First-principles data

PET-OMat-S (machine-learned potential) run on Ge2 Ir1 Ni1 Si2 (No. 166), neutral Ir vacancy, 24-atom host supercell, chemical potentials taken from the elemental phases finished: formation energy = 1.79 eV
mBEEF run on Ce1 Os1 Si3 (No. 107), neutral Si vacancy (5-fold site), 25-atom host supercell, chemical potentials taken from the elemental phases (remark: doubtful: it includes the strain energy of another functional's geometry) finished: formation energy = 2.55 eV
PBEsol run on Ga6Te4SeS, neutral S-on-Te antisite (site 4 of 4) in a sheet, 60-atom cell, from the pure elements finished: formation energy = -0.68 eV
MACE-MPA-0 (machine-learned potential) run on As4 Ga7 P2 Sb1 (No. 8), neutral P-on-Ga antisite (site 7 of 7), 42-atom host supercell, chemical potentials taken from the elemental phases finished: formation energy = 2.16 eV